r2SCAN predicts that the Zn-Ni compound ZnNi5 (No. 65) (+3% uniaxial strain along [100]) has a density of states within about 0.2 eV of the Fermi level of 0.964 states/eV per atom, a spin polarisation near the Fermi level of -61.48 % and a largest spin moment on one atom of 0.567 μB.
r²SCAN-L gives antiperovskite InNSc3 (No. 221) (at 3 GPa) a density of states within about 0.2 eV of the Fermi level of 0.489 states/eV per atom.